DFT results

PBEsol gives monoclinic Ta₃HfO₈ (P2/c, No. 13) a highest zone-centre vibration of the computed cell of 628.9 cm⁻¹ and an energy relative to the I4/mmm order of -16.86 meV/atom. HSE06 predicts that LT-TiPtGe (remark: doubtful: the result may have an error that comes from the set-up or the analysis) has a mean electron mass of 0.82 electron masses. r2SCAN gives rhombohedral Sc₂MnZrO₆ (R3, No. 146) (in the unit cell of Sc₂MnTiO₆) a mean distance to the nearest neighbour of 2.024 Å and a mean distance from the Zr site to its 6 nearest neighbours of 2.090 Å. HSE06 predicts that monoclinic Na₄Co₇O₁₆ (P2₁, No. 4) has an energy of formation of -1.1 eV per atom. PBEsol predicts that tetragonal Au₇Cu (I4/mmm, No. 139) has a volume of 16 Å³ per atom. WC predicts that rhombohedral LaYSbBi (R3m, No. 160) (+2% strain along [11-20], no Poisson relaxation) has a density of states within about 0.2 eV of the Fermi level of 0.159 states/eV per atom and a mean Fermi velocity of 5.753 10⁵ m/s. HSE06 predicts that orthorhombic CdZn₄O₅ (Immm, No. 71) (+4.5% strain along [010], no Poisson relaxation) has a calculated band gap of 1.7 eV. SCAN+rVV10 predicts that Ba2CaTcO6 (I4/m) has a calculated band gap of 0.0 eV.